When the Ge–vacancy complex (GeSi–VC) in 4H-SiC [P6_3mc, hexagonal] (4H polytype, charge +1, spin 1/2, on the hexagonal site of Si and the quasi-cubic site of C, about Cs symmetry, nucleus: C with 4 Si at 1.85 to 1.91 Å, 3.74 Å from the atom with the most spin, mean of 2 alike) is calculated with PBEsol on HSE06 geometries, the isotropic ¹³C hyperfine coupling a is 15.4 MHz, the axial ¹³C hyperfine coupling b (A∥ = a + 2b) is 2.35 MHz and the net spin on the atom (in its Voronoi cell) is 0.025 electrons.